Computed values

[optB88-vdW] LiZrSe2 (P-3m1, trigonal): mean density of states in a window of roughly ±0.2 eV centred on EF = 0.423 states/eV per atom, average Fermi velocity = 4.981 10⁵ m/s
[DFT (LDA)] CoCuAl (I4mm), -3.6% uniaxial strain along [110], other dimensions held: mean density of states in a window of roughly ±0.2 eV centred on EF = 0.497 states/eV per atom, average Fermi velocity = 3.814 10⁵ m/s
[DFT-r2SCAN] HfIr3 (Pm-3m, cubic), +0.75% shear strain between [001] and [110]: mean density of states in a window of roughly ±0.2 eV centred on EF = 0.663 states/eV per atom, average Fermi velocity = 5.066 10⁵ m/s, energy difference ΔE with respect to the unstrained lattice = 0.605 meV atom⁻¹, shear stress = 1.676 GPa
[DFT-r2SCAN] Ti2ZnGa (I4/mmm, tetragonal): mean density of states in a window of roughly ±0.2 eV centred on EF = 0.819 states/eV per atom, average Fermi velocity = 3.153 10⁵ m/s, free-carrier plasma energy averaged over all directions = 3.823 eV, ab-plane unscreened plasma frequency = 4.215 eV, unscreened plasma frequency along c = 2.884 eV, orientationally averaged ρλ figure of merit = 11.58 10⁻¹⁶ Ω m²